At the r²SCAN+rVV10 level, the orthorhombic CoB (110)/cubic MgTe2 (110) interface shows a shortest distance across of 2.23 Å and an interface dipole of 0.782 eV.